CsVI3 (P6_3/mmc), (10-10) surface plane, d_slab = 13.8 Å | hybrid DFT (HSE06) (remark: not the ground state) | surface energy per unit area: 0.06 J m⁻²